- MoReS4, 2D sheet: DFT-PBE work function Φ 4.46 eV